CuBaSbSe3 (space group #55)
functional: r²SCAN+rVV10
zz component of the Cu electric-field-gradient tensor in its principal axis system: 2.10 ×10²¹ V/m²
EFG asymmetry (Cu): 0.50
magnitude of the Cu quadrupole coupling constant: 11.2 MHz
highest Cu NQR frequency: 5.82 MHz

MoFeO4Cl (space group #129)
functional: r²SCAN+U
zz component of the Fe electric-field-gradient tensor in its principal axis system: 5.45 ×10²¹ V/m²
EFG asymmetry (Fe): 0.00
zz component of the Mo electric-field-gradient tensor in its principal axis system: 2.23 ×10²¹ V/m²
EFG asymmetry (Mo): 0.01
magnitude of the Mo quadrupole coupling constant: 1.19 MHz
highest Mo NQR frequency: 0.357 MHz

AcYGeO5 (space group #15)
functional: DFT-r2SCAN
zz component of the Y electric-field-gradient tensor in its principal axis system: -20.3 ×10²¹ V/m²
EFG asymmetry (Y): 0.04
zz component of the Ac electric-field-gradient tensor in its principal axis system: 54.6 ×10²¹ V/m²
EFG asymmetry (Ac): 0.75
zz component of the Ge electric-field-gradient tensor in its principal axis system: 3.02 ×10²¹ V/m²
EFG asymmetry (Ge): 0.27

SnCa4As (space group #123)
functional: DFT-r2SCAN
zz component of the Ca electric-field-gradient tensor in its principal axis system: -1.10 ×10²¹ V/m²
EFG asymmetry (Ca): 0.68
magnitude of the Ca quadrupole coupling constant: 1.09 MHz
highest Ca NQR frequency: 0.222 MHz
zz component of the Sn electric-field-gradient tensor in its principal axis system: 2.24 ×10²¹ V/m²
EFG asymmetry (Sn): 0.00

Ba2ZrW2N6 (space group R-3m)
functional: DFT-r2SCAN
zz component of the Ba electric-field-gradient tensor in its principal axis system: 8.89 ×10²¹ V/m²
EFG asymmetry (Ba): 0.00
magnitude of the Ba quadrupole coupling constant: 50.7 MHz
highest Ba NQR frequency: 25.4 MHz
zz component of the Zr electric-field-gradient tensor in its principal axis system: -3.79 ×10²¹ V/m²
EFG asymmetry (Zr): 0.00

VPa3Ba4O12 (space group #229)
functional: DFT-r2SCAN
zz component of the Ba electric-field-gradient tensor in its principal axis system: -5.87 ×10²¹ V/m²
EFG asymmetry (Ba): 0.00
magnitude of the Ba quadrupole coupling constant: 33.5 MHz
highest Ba NQR frequency: 16.7 MHz
zz component of the V electric-field-gradient tensor in its principal axis system: 0.00 ×10²¹ V/m²

Hf4PS5 (space group #12)
functional: DFT-r2SCAN
zz component of the P electric-field-gradient tensor in its principal axis system: 0.35 ×10²¹ V/m²
EFG asymmetry (P): 0.13

Rb2Mg3SnAs4 (space group Cm)
functional: r²SCAN+rVV10
zz component of the Sn electric-field-gradient tensor in its principal axis system: -8.02 ×10²¹ V/m²
EFG asymmetry (Sn): 0.94

EuCrGeO5 (space group Pbam)
functional: r²SCAN+U
zz component of the Cr electric-field-gradient tensor in its principal axis system: 1.58 ×10²¹ V/m²
EFG asymmetry (Cr): 0.25
magnitude of the Cr quadrupole coupling constant: 5.74 MHz
highest Cr NQR frequency: 2.90 MHz
zz component of the Ge electric-field-gradient tensor in its principal axis system: 4.05 ×10²¹ V/m²
EFG asymmetry (Ge): 0.09

Te2SeO7 (space group #31)
functional: r²SCAN+rVV10
zz component of the Te electric-field-gradient tensor in its principal axis system: -44.3 ×10²¹ V/m²
EFG asymmetry (Te): 0.12
zz component of the Se electric-field-gradient tensor in its principal axis system: -4.17 ×10²¹ V/m²
EFG asymmetry (Se): 0.04

KCmS4 (space group #125)
functional: DFT-r2SCAN
zz component of the K electric-field-gradient tensor in its principal axis system: -1.18 ×10²¹ V/m²
EFG asymmetry (K): 0.00
magnitude of the K quadrupole coupling constant: 1.72 MHz
highest K NQR frequency: 0.860 MHz
zz component of the S electric-field-gradient tensor in its principal axis system: 25.7 ×10²¹ V/m²
EFG asymmetry (S): 0.06

TaNbNiRh (space group P4mm)
functional: DFT-r2SCAN
zz component of the Ta electric-field-gradient tensor in its principal axis system: 1.40 ×10²¹ V/m²
EFG asymmetry (Ta): 0.00
magnitude of the Ta quadrupole coupling constant: 107 MHz
highest Ta NQR frequency: 23.0 MHz
zz component of the Nb electric-field-gradient tensor in its principal axis system: 2.63 ×10²¹ V/m²
EFG asymmetry (Nb): 0.00

RhNiCo2 (space group #119)
functional: DFT-r2SCAN
zz component of the Ni electric-field-gradient tensor in its principal axis system: -0.05 ×10²¹ V/m²
EFG asymmetry (Ni): 0.00
magnitude of the Ni quadrupole coupling constant: 0.192 MHz
highest Ni NQR frequency: 0.096 MHz
zz component of the Rh electric-field-gradient tensor in its principal axis system: 0.06 ×10²¹ V/m²
EFG asymmetry (Rh): 0.00

PbLiCsBr4 (space group #11)
functional: r²SCAN+rVV10
zz component of the Cs electric-field-gradient tensor in its principal axis system: -5.19 ×10²¹ V/m²
EFG asymmetry (Cs): 0.54
magnitude of the Cs quadrupole coupling constant: 0.431 MHz
highest Cs NQR frequency: 0.089 MHz
zz component of the Li electric-field-gradient tensor in its principal axis system: -0.027 ×10²¹ V/m²
EFG asymmetry (Li): 0.22

ReLaBa2O6 (space group #225)
functional: DFT-r2SCAN
zz component of the Ba electric-field-gradient tensor in its principal axis system: 0.00 ×10²¹ V/m²
zz component of the La electric-field-gradient tensor in its principal axis system: 0.00 ×10²¹ V/m²
zz component of the Re electric-field-gradient tensor in its principal axis system: 0.00 ×10²¹ V/m²
zz component of the O electric-field-gradient tensor in its principal axis system: 1.10 ×10²¹ V/m²
EFG asymmetry (O): 0.00
magnitude of the O quadrupole coupling constant: 0.683 MHz

CoAl2Se4 (space group R-3m)
functional: r²SCAN+rVV10
zz component of the Co electric-field-gradient tensor in its principal axis system: 9.28 ×10²¹ V/m²
EFG asymmetry (Co): 0.43
magnitude of the Co quadrupole coupling constant: 94.2 MHz
highest Co NQR frequency: 19.8 MHz
zz component of the Al electric-field-gradient tensor in its principal axis system: -2.30 ×10²¹ V/m²
EFG asymmetry (Al): 0.01

Ca7Sb3O2 (space group I4/mmm)
functional: DFT-r2SCAN
zz component of the O electric-field-gradient tensor in its principal axis system: 1.41 ×10²¹ V/m²
EFG asymmetry (O): 0.00
magnitude of the O quadrupole coupling constant: 0.875 MHz
highest O NQR frequency: 0.263 MHz

Rb2KCdCl5 (space group Immm)
functional: r²SCAN+rVV10
zz component of the Rb electric-field-gradient tensor in its principal axis system: -3.55 ×10²¹ V/m²
EFG asymmetry (Rb): 0.00
magnitude of the Rb quadrupole coupling constant: 11.5 MHz
highest Rb NQR frequency: 5.73 MHz
zz component of the K electric-field-gradient tensor in its principal axis system: 0.82 ×10²¹ V/m²
EFG asymmetry (K): 0.86

Gd2LuSbO7 (space group Imma)
functional: DFT-r2SCAN
zz component of the Lu electric-field-gradient tensor in its principal axis system: 31.2 ×10²¹ V/m²
EFG asymmetry (Lu): 0.25
magnitude of the Lu quadrupole coupling constant: 2635 MHz
highest Lu NQR frequency: 561 MHz
zz component of the Sb electric-field-gradient tensor in its principal axis system: 10.3 ×10²¹ V/m²
EFG asymmetry (Sb): 0.39

Ti8C3N2 (space group #12)
functional: DFT-r2SCAN
zz component of the N electric-field-gradient tensor in its principal axis system: 0.58 ×10²¹ V/m²
EFG asymmetry (N): 0.72
magnitude of the N quadrupole coupling constant: 0.287 MHz
highest N NQR frequency: 0.267 MHz

C6H9ClINO (space group P21/c)
functional: r²SCAN+rVV10
zz component of the Cl electric-field-gradient tensor in its principal axis system: -1.55 ×10²¹ V/m²
EFG asymmetry (Cl): 0.23
magnitude of the Cl quadrupole coupling constant: 3.07 MHz
highest Cl NQR frequency: 1.55 MHz

BaSc3(BO3)4 (space group R32)
functional: DFT-r2SCAN
zz component of the Ba electric-field-gradient tensor in its principal axis system: -3.36 ×10²¹ V/m²
EFG asymmetry (Ba): 0.00
magnitude of the Ba quadrupole coupling constant: 19.2 MHz
highest Ba NQR frequency: 9.59 MHz
zz component of the Sc electric-field-gradient tensor in its principal axis system: 2.60 ×10²¹ V/m²
EFG asymmetry (Sc): 0.23

Pd4NiLa2Sb3 (space group #115)
functional: DFT-r2SCAN
zz component of the La electric-field-gradient tensor in its principal axis system: -0.19 ×10²¹ V/m²
EFG asymmetry (La): 0.16
magnitude of the La quadrupole coupling constant: 0.927 MHz
highest La NQR frequency: 0.198 MHz
zz component of the Ni electric-field-gradient tensor in its principal axis system: -2.53 ×10²¹ V/m²
EFG asymmetry (Ni): 0.00

Ag2K2CsCl7 (space group #139)
functional: r²SCAN+rVV10
zz component of the Cs electric-field-gradient tensor in its principal axis system: 0.79 ×10²¹ V/m²
EFG asymmetry (Cs): 0.00
magnitude of the Cs quadrupole coupling constant: 0.066 MHz
highest Cs NQR frequency: 0.014 MHz
zz component of the K electric-field-gradient tensor in its principal axis system: -0.82 ×10²¹ V/m²
EFG asymmetry (K): 0.00